Computed values

1. Co2Fe13 [C2/m, No. 12]: DFT-r2SCAN spectral bandwidth of optical hyperbolicity 0.00 eV, chroma C* 4, L* value 78, a* (redness/greenness) 0.00, b* (yellowness/blueness) 4, plasma energy (minimum over polarisation directions) 5.86 eV